Fr$_{2}$Na$_{3}$Br$_{5}$ (francium sodium bromide) [C2/m], (010) surface, 9.3 Å film; HSE06; CBM depth below vacuum 1.86 eV
InGa$_{3}$As$_{2}$Sb$_{2}$ [Fmm2]; PBEsol; calculated density 5.530 g cm⁻³; mean nearest-neighbor separation 2.544 Å; length of lattice vector a 8.463 Å; b-axis length 8.494 Å; cell length c 11.99 Å; average nearest-neighbor distance around Ga (CN = 4) 2.562 Å
AgGa$_{2}$AsSeS [C222$_{1}$]; r²SCAN; B$_{0}$ 65 GPa
Ti$_{3}$InAl$_{2}$ intermetallic [P4/mmm], Nb substitutional on Ti ($\mathrm{Nb_{Ti}}$) (next to 8 Al and 4 Ti), 1 in 12; PBEsol+DMFT; largest long-lived d-shell local moment in the paramagnetic state 0.341 μ_B; instantaneous d-shell moment (maximum over sites) 1.733 μ_B
GeAs$_{2}$Te$_{4}$ [R$\bar{3}$m], nanosheet, 1 layer; rVV10; directional harmonic mean hole mass ⟨1/m$_{h}$*⟩⁻¹ 0.228 m_e
YNi$_{2}$Ge (yttrium nickel germanide) [P6$_{3}$/mmc]; PBEsol (remark: without LO-TO splitting); highest phonon wavenumber at q = 0 (without LO–TO splitting) 260 cm^-1
Fr2Se [Fm-3m], (110) surface, 8.9 Å film; r²SCAN; surface energy 0.20 J/m^2
Ca$_{4}$Mg$_{5}$Sc intermetallic [P4/mmm], (110) surface, 5.4 Å film; PBEsol; vacuum work function 3.11 eV
WAlO$_{4}$ (tungsten aluminum oxide) [Cmmm], Lu substitutional on W ($\mathrm{Lu_{W}}$), 12.5% Lu; v2-sregTM; mean density of states in a window of roughly ±0.4 eV centred on E$_{F}$ 0.059 states/eV per atom
Sr$_{2}$CaP$_{2}$O$_{8}$ [R$\bar{3}$m]; DD-RSH-CAM; theoretical largest eigenvalue gap in the neighborhood of the Fermi level 9.702 eV; theoretical energy gap between occupied and unoccupied states 9.702 eV
half-Heusler YbPtSb, neutral Pt-site vacancy ($\mathrm{V_{Pt}}$), 24-atom cell; PBEsol; mean density of states in a window of roughly ±0.4 eV centred on E$_{F}$ 5.583 states/eV per atom
Zr$_{8}$C$_{4}$O$_{3}$ [C2/m], neutral C-site vacancy ($\mathrm{V_{C}}$) (site 1 of 3), 30-atom cell, from the pure elements; r2SCAN+SOC (remark: doubtful: it includes the strain energy of another functional's geometry); ΔE$_{f}$ 3.35 eV
FeRhS4 [P21/c]; PBEsol (remark: without LO-TO splitting); highest phonon wavenumber at q = 0 (without LO–TO splitting) 410 cm^-1
MgZn$_{3}$STe$_{3}$ [Amm2], P substitutional on S ($\mathrm{P_{S}}$), 1 in 4; PBEsol; ΔE$_{sub}$ 1.45 eV
RhPCl$_{2}$ [P3m1], nanosheet, 1 layer; vdW-DF2 (remark: doubtful); CBM depth below vacuum 5.89 eV
Mg$_{3}$SnSe$_{4}$ (magnesium tin selenide) [I$\bar{4}$2m]; HSEsol; theoretical smallest valence-to-conduction band gap at the same k-point 2.304 eV
Li$_{2}$TiN$_{2}$ (lithium titanium nitride) [P$\bar{3}$m1], (11$\bar{2}$0) surface, 9.1 Å film; HSE12s; ionization potential (IP) 4.33 eV
CaPdBi intermetallic [F$\bar{4}$3m], (110) surface, 7.1 Å film; optB88-vdW; vacuum work function 3.55 eV
Ca$_{2}$MgS$_{3}$ (calcium magnesium sulfide) [Immm], (010) surface, 13.8 Å film; r²SCAN; ionization potential (IP) 5.19 eV
InGa$_{3}$P$_{3}$As [Pm], neutral Ga-site vacancy ($\mathrm{V_{Ga}}$) (site 3 of 3), 32-atom cell, from the pure elements; r²SCAN; ΔE$_{f}$ 4.38 eV
TaCo$_{3}$ intermetallic [P6$_{3}$/mmc], Cu substitutional on Co ($\mathrm{Cu_{Co}}$), 1 in 18; PBEsol (remark: doubtful: the average over energy may be far from the value at the Fermi level itself, and can even change the other way); mean density of states in a window of roughly ±0.4 eV centred on E$_{F}$ 1.032 states/eV per atom
CdAlSbSe [R3m], (11$\bar{2}$0) surface, 15.2 Å film; mBEEF; ionization potential (IP) 5.57 eV
BaMg$_{2}$Ge$_{2}$ (barium magnesium germanide) [I4/mmm], Sn substitutional on Mg ($\mathrm{Sn_{Mg}}$), 1 in 10; LDA; mean density of states in a window of roughly ±0.4 eV centred on E$_{F}$ 0.406 states/eV per atom
Ba$_{3}$W$_{2}$O$_{9}$ (barium tungsten oxide) [R$\bar{3}$c], Ga substitutional on W ($\mathrm{Ga_{W}}$), 1 in 4; LDA (remark: doubtful: it includes the strain energy of another functional's geometry); ΔE$_{sub}$ 8.69 eV